Q: What does HSE06 hybrid DFT give for Al-site Pt (PtAl) in CuAu-ordered Ga0.5Al0.5As (an ordered alloy)?
A: The distance from the Pt atom to its nearest neighbour, As (charge +1) is 2.40 Å, the displacement of the Pt atom from the lattice site (charge +1) is 0.20 Å, the distance from the Pt atom to its nearest neighbour, As (charge 0) is 2.41 Å, the displacement of the Pt atom from the lattice site (charge 0) is 0.17 Å, the distance from the Pt atom to its nearest neighbour, As (charge -1) is 2.43 Å and the displacement of the Pt atom from the lattice site (charge -1) is 0.16 Å.